{"formula": "amorphous ternary oxide containing gallium and zinc in a mole ratio of 1 to 1", "case": "Ga atom (neighbours O at 1.77, 1.87, 1.89 and 1.93 Å; nearest metal Ga at 2.79 Å; 2.26 Å from the defect) at an O vacancy (charge +1; the missing O was bonded to 2 Ga and 1 Zn; nearest metals Zn at 1.9 Å, Ga at 2.1 Å, Ga at 2.3 Å, Ga at 3.2 Å and Zn at 3.2 Å)", "xc": "HSE06 on r2SCAN geometries", "remark": "not checked against measurements; a learned potential made the glass; it may ionize in a larger cell; this method's Ga and In couplings were 30 to 70% too small in two measured radicals; the isotropic part lacks core polarization; this form is never the stable one in HSE06", "isotropic hyperfine parameter for ⁶⁹Ga [MHz]": 91.0, "⁶⁹Ga hyperfine tensor eigenvalue closest to zero [MHz]": 86.0, "⁶⁹Ga hyperfine principal value (intermediate in magnitude) [MHz]": 87.0, "principal ⁶⁹Ga hyperfine coupling constant of largest magnitude [MHz]": 100}
{"formula": "amorphous Ga-Zn oxide (Ga:Zn = 2:1)", "case": "Ga atom (neighbours O at 1.85, 1.86, 1.99, 2.02 and 2.05 Å; nearest metal Ga at 2.72 Å; 2.43 Å from the defect) at an O vacancy (charge +1; the missing O was bonded to 2 Ga and 1 Zn; nearest metals Ga at 1.9 Å, Zn at 2.3 Å, Ga at 2.4 Å, Ga at 2.9 Å and Ga at 3.3 Å)", "xc": "LAK on r2SCAN geometries", "remark": "not checked against measurements; a learned potential made the glass; the isotropic part lacks core polarization; this form is never the stable one in HSE06", "isotropic hyperfine parameter for ⁶⁹Ga [MHz]": 36.5, "⁶⁹Ga hyperfine tensor eigenvalue closest to zero [MHz]": 33.7, "⁶⁹Ga hyperfine principal value (intermediate in magnitude) [MHz]": 33.7, "principal ⁶⁹Ga hyperfine coupling constant of largest magnitude [MHz]": 42.1}
{"formula": "amorphous In-Ga oxide (In:Ga = 1:2)", "case": "Ga atom (neighbours O at 1.85, 1.87 and 1.89 Å; nearest metal In at 2.91 Å; 1.8 Å from the defect) with the most spin in its sphere at an O vacancy (charge +1; the missing O was bonded to 1 In and 2 Ga; nearest metals Ga at 1.8 Å, Ga at 2.0 Å, In at 2.3 Å, In at 3.3 Å and Ga at 3.5 Å)", "xc": "LAK on r2SCAN geometries", "remark": "not checked against measurements; a learned potential made the glass; it may ionize in a larger cell; the isotropic part lacks core polarization; this form is never the stable one in HSE06", "isotropic hyperfine parameter for ⁶⁹Ga [MHz]": 2603, "⁶⁹Ga hyperfine tensor eigenvalue closest to zero [MHz]": 2537, "⁶⁹Ga hyperfine principal value (intermediate in magnitude) [MHz]": 2542, "principal ⁶⁹Ga hyperfine coupling constant of largest magnitude [MHz]": 2729}
{"formula": "amorphous-phase Ga2O3", "case": "Ga atom (neighbours O at 1.82, 1.84, 1.84 and 1.87 Å; nearest metal Ga at 3.06 Å; 4.54 Å from the defect) at an O vacancy (charge +1; the missing O was bonded to 3 Ga; nearest metals Ga at 1.7 Å, Ga at 2.5 Å, Ga at 2.6 Å, Ga at 3.6 Å and Ga at 3.6 Å)", "xc": "HSE06 on r2SCAN geometries", "remark": "not checked against measurements; a learned potential made the glass; this method's Ga and In couplings were 30 to 70% too small in two measured radicals; the isotropic part lacks core polarization; this form is never the stable one in HSE06", "isotropic hyperfine parameter for ⁶⁹Ga [MHz]": 49.2, "⁶⁹Ga hyperfine tensor eigenvalue closest to zero [MHz]": 47.0, "⁶⁹Ga hyperfine principal value (intermediate in magnitude) [MHz]": 47.5, "principal ⁶⁹Ga hyperfine coupling constant of largest magnitude [MHz]": 53.0}
{"formula": "amorphous ternary oxide containing indium and gallium in a mole ratio of 1 to 5", "case": "Ga atom (neighbours O at 1.85, 1.88 and 1.91 Å; H at 1.57 Å; nearest metal In at 3.18 Å; 1.56 Å from the defect) at an O vacancy holding one H (charge 0; as H on metal; the missing O was bonded to 1 In and 2 Ga; nearest metals Ga at 1.9 Å, In at 2.1 Å, Ga at 2.1 Å, Ga at 3.1 Å and Ga at 3.6 Å)", "xc": "r²SCAN", "remark": "not checked against measurements; a learned potential made the glass; this method's Ga and In couplings were 30 to 70% too small in two measured radicals; the isotropic part lacks core polarization; this form is never the stable one in HSE06", "isotropic hyperfine parameter for ⁶⁹Ga [MHz]": 230, "⁶⁹Ga hyperfine tensor eigenvalue closest to zero [MHz]": 216, "⁶⁹Ga hyperfine principal value (intermediate in magnitude) [MHz]": 216, "principal ⁶⁹Ga hyperfine coupling constant of largest magnitude [MHz]": 258}
{"formula": "amorphous-phase InGaZnO4", "case": "Ga atom (neighbours O at 1.81, 1.84 and 1.87 Å; nearest metal Ga at 2.87 Å; 1.84 Å from the defect) with the most spin in its sphere at an O vacancy (charge +1; the missing O was bonded to 1 In, 2 Ga and 1 Zn; nearest metals Ga at 1.8 Å, Zn at 2.1 Å, In at 2.3 Å, Ga at 2.3 Å and Ga at 3.4 Å)", "xc": "r²SCAN", "remark": "not checked against measurements; a learned potential made the glass; it may ionize in a larger cell; this method's Ga and In couplings were 30 to 70% too small in two measured radicals; the isotropic part lacks core polarization; this form is never the stable one in HSE06", "isotropic hyperfine parameter for ⁶⁹Ga [MHz]": 1580, "⁶⁹Ga hyperfine tensor eigenvalue closest to zero [MHz]": 1526, "⁶⁹Ga hyperfine principal value (intermediate in magnitude) [MHz]": 1529, "principal ⁶⁹Ga hyperfine coupling constant of largest magnitude [MHz]": 1684}
{"formula": "amorphous mixed oxide of indium, gallium and zinc in the atomic proportions 1:3:6", "case": "Ga atom (neighbours O at 1.83, 1.83, 1.86 and 1.89 Å; nearest metal Zn at 2.74 Å; 4.77 Å from the defect) at an O vacancy (charge +1; the missing O was bonded to 2 Ga and 1 Zn; nearest metals Ga at 1.7 Å, Zn at 2.6 Å, Zn at 3.1 Å, Ga at 3.2 Å and Zn at 3.5 Å)", "xc": "HSE06 on r2SCAN geometries", "remark": "not checked against measurements; a learned potential made the glass; this method's Ga and In couplings were 30 to 70% too small in two measured radicals; the isotropic part lacks core polarization; this form is never the stable one in HSE06", "isotropic hyperfine parameter for ⁶⁹Ga [MHz]": 79.7, "⁶⁹Ga hyperfine tensor eigenvalue closest to zero [MHz]": 77.0, "⁶⁹Ga hyperfine principal value (intermediate in magnitude) [MHz]": 77.1, "principal ⁶⁹Ga hyperfine coupling constant of largest magnitude [MHz]": 84.9}
{"formula": "amorphous mixed oxide of indium, gallium and zinc in the atomic proportions 1:2:1", "case": "Ga atom (neighbours O at 1.80, 1.88, 1.88 and 1.89 Å; nearest metal Ga at 2.90 Å; 2.35 Å from the defect) at an O vacancy holding two H (charge +1; as H2; the missing O was bonded to 2 In, 1 Ga and 1 Zn; nearest metals Zn at 2.3 Å, In at 2.3 Å, In at 2.5 Å, Ga at 2.5 Å and In at 3.3 Å)", "xc": "r²SCAN", "remark": "not checked against measurements; a learned potential made the glass; this method's Ga and In couplings were 30 to 70% too small in two measured radicals; the isotropic part lacks core polarization; this form is never the stable one in HSE06", "isotropic hyperfine parameter for ⁶⁹Ga [MHz]": 76.1, "⁶⁹Ga hyperfine tensor eigenvalue closest to zero [MHz]": 70.5, "⁶⁹Ga hyperfine principal value (intermediate in magnitude) [MHz]": 71.3, "principal ⁶⁹Ga hyperfine coupling constant of largest magnitude [MHz]": 86.4}
{"formula": "amorphous ternary oxide containing gallium and zinc in a mole ratio of 5 to 1", "case": "Ga atom (neighbours O at 1.83, 1.84, 1.86 and 1.87 Å; H at 2.14 Å; nearest metal Ga at 3.20 Å; 2.14 Å from the defect) at interstitial H (charge 0; as H on metal; nearest metals Ga at 2.0 Å, Ga at 2.1 Å, Ga at 2.3 Å, Ga at 2.5 Å and Ga at 3.0 Å)", "xc": "r²SCAN", "remark": "a learned potential made the glass; this method's Ga and In couplings were 30 to 70% too small in two measured radicals; the isotropic part lacks core polarization; this form is never the stable one in HSE06", "isotropic hyperfine parameter for ⁶⁹Ga [MHz]": -88.3, "⁶⁹Ga hyperfine tensor eigenvalue closest to zero [MHz]": -85.3, "⁶⁹Ga hyperfine principal value (intermediate in magnitude) [MHz]": -88.7, "principal ⁶⁹Ga hyperfine coupling constant of largest magnitude [MHz]": -90.9}
{"formula": "amorphous mixed oxide of indium, gallium and zinc in the atomic proportions 1:1:2", "case": "Ga atom (neighbours O at 1.78, 1.83, 1.86 and 1.90 Å; nearest metal Ga at 2.78 Å; 2.56 Å from the defect) at interstitial H (charge 0; as H on metal; nearest metals Zn at 1.7 Å, Zn at 2.0 Å, Ga at 2.6 Å, Ga at 3.3 Å and In at 3.3 Å)", "xc": "LAK on r2SCAN geometries", "remark": "a learned potential made the glass; the structure isn't a minimum in HSE06; the isotropic part lacks core polarization; this form is never the stable one in HSE06", "isotropic hyperfine parameter for ⁶⁹Ga [MHz]": -44.7, "⁶⁹Ga hyperfine tensor eigenvalue closest to zero [MHz]": -43.4, "⁶⁹Ga hyperfine principal value (intermediate in magnitude) [MHz]": -44.3, "principal ⁶⁹Ga hyperfine coupling constant of largest magnitude [MHz]": -46.4}
{"formula": "amorphous mixed oxide of indium, gallium and zinc in the atomic proportions 1:4:1", "case": "Ga atom (neighbours O at 1.81, 1.88, 1.88 and 1.91 Å; nearest metal Ga at 3.08 Å; 4.9 Å from the defect) at an O vacancy (charge +1; the missing O was bonded to 3 Ga; nearest metals Ga at 1.7 Å, Ga at 1.9 Å, Ga at 2.6 Å, Zn at 3.4 Å and Ga at 3.4 Å)", "xc": "r²SCAN", "remark": "not checked against measurements; a learned potential made the glass; this method's Ga and In couplings were 30 to 70% too small in two measured radicals; the isotropic part lacks core polarization; this form is never the stable one in HSE06", "isotropic hyperfine parameter for ⁶⁹Ga [MHz]": 23.2, "⁶⁹Ga hyperfine tensor eigenvalue closest to zero [MHz]": 21.9, "⁶⁹Ga hyperfine principal value (intermediate in magnitude) [MHz]": 22.2, "principal ⁶⁹Ga hyperfine coupling constant of largest magnitude [MHz]": 25.5}
{"formula": "amorphous ternary oxide containing gallium and zinc in a mole ratio of 1 to 2", "case": "Ga atom (neighbours O at 1.79, 1.81 and 1.83 Å; nearest metal Zn at 3.04 Å; 1.88 Å from the defect) at an O vacancy (charge +1; the missing O was bonded to 1 Ga and 2 Zn; nearest metals Zn at 1.7 Å, Ga at 1.9 Å, Zn at 2.5 Å, Zn at 3.4 Å and Zn at 3.4 Å)", "xc": "HSE06 on r2SCAN geometries", "remark": "not checked against measurements; a learned potential made the glass; this method's Ga and In couplings were 30 to 70% too small in two measured radicals; the isotropic part lacks core polarization; this form is never the stable one in HSE06", "isotropic hyperfine parameter for ⁶⁹Ga [MHz]": 557, "⁶⁹Ga hyperfine tensor eigenvalue closest to zero [MHz]": 505, "⁶⁹Ga hyperfine principal value (intermediate in magnitude) [MHz]": 507, "principal ⁶⁹Ga hyperfine coupling constant of largest magnitude [MHz]": 659}
{"formula": "amorphous In-Ga oxide (In:Ga = 3:1)", "case": "Ga atom (neighbours O at 1.83, 1.84 and 1.88 Å; nearest metal In at 3.14 Å; 1.79 Å from the defect) with the most spin in its sphere at an O vacancy (charge +1; the missing O was bonded to 2 In and 1 Ga; nearest metals Ga at 1.8 Å, In at 2.1 Å, In at 2.7 Å, In at 2.9 Å and In at 3.7 Å)", "xc": "LAK on r2SCAN geometries", "remark": "not checked against measurements; a learned potential made the glass; the isotropic part lacks core polarization; this form is never the stable one in HSE06", "isotropic hyperfine parameter for ⁶⁹Ga [MHz]": 1836, "⁶⁹Ga hyperfine tensor eigenvalue closest to zero [MHz]": 1763, "⁶⁹Ga hyperfine principal value (intermediate in magnitude) [MHz]": 1765, "principal ⁶⁹Ga hyperfine coupling constant of largest magnitude [MHz]": 1979}
{"formula": "amorphous mixed oxide of indium, gallium and zinc in the atomic proportions 5:1:6", "case": "metal with the most spin at an O vacancy (charge +1)", "xc": "LAK on r2SCAN geometries", "remark": "not checked against measurements; a learned potential made the glass; the isotropic part lacks core polarization; such forms are almost never the stable ones; most sites may ionize in a larger cell", "isotropic ⁶⁹Ga hyperfine coupling (highest of 5 sites where that is Ga) [MHz]": 2428, "scatter (1σ) of the isotropic ⁶⁹Ga hyperfine coupling (over 5 sites where that is Ga) [MHz]": 735}
{"formula": "amorphous mixed oxide of indium, gallium and zinc in the atomic proportions 1:3:2", "case": "Ga atom (neighbours O at 1.82, 1.85 and 1.86 Å; nearest metal Ga at 3.04 Å; 1.83 Å from the defect) with the most spin in its sphere at an O vacancy holding one H (charge 0; as H on metal; the missing O was bonded to 1 Ga and 3 Zn; nearest metals Zn at 1.4 Å, Ga at 1.8 Å, Ga at 3.2 Å, Zn at 3.4 Å and Ga at 3.6 Å)", "xc": "LAK on r2SCAN geometries", "remark": "not checked against measurements; a learned potential made the glass; the isotropic part lacks core polarization; this form is never the stable one in HSE06", "isotropic hyperfine parameter for ⁶⁹Ga [MHz]": 1587, "⁶⁹Ga hyperfine tensor eigenvalue closest to zero [MHz]": 1516, "⁶⁹Ga hyperfine principal value (intermediate in magnitude) [MHz]": 1520, "principal ⁶⁹Ga hyperfine coupling constant of largest magnitude [MHz]": 1725}
{"formula": "amorphous ternary oxide containing gallium and zinc in a mole ratio of 1 to 5", "case": "Ga atom (neighbours O at 1.83, 1.85 and 1.87 Å; nearest metal Zn at 2.68 Å; 1.53 Å from the defect) with the most spin in its sphere at an O vacancy (charge +1; the missing O was bonded to 1 Ga and 3 Zn; nearest metals Ga at 1.5 Å, Zn at 1.9 Å, Zn at 2.2 Å, Zn at 2.3 Å and Zn at 3.4 Å)", "xc": "HSE06 on r2SCAN geometries", "remark": "not checked against measurements; a learned potential made the glass; this method's Ga and In couplings were 30 to 70% too small in two measured radicals; the isotropic part lacks core polarization; this form is never the stable one in HSE06", "isotropic hyperfine parameter for ⁶⁹Ga [MHz]": 1102, "⁶⁹Ga hyperfine tensor eigenvalue closest to zero [MHz]": 1029, "⁶⁹Ga hyperfine principal value (intermediate in magnitude) [MHz]": 1034, "principal ⁶⁹Ga hyperfine coupling constant of largest magnitude [MHz]": 1245}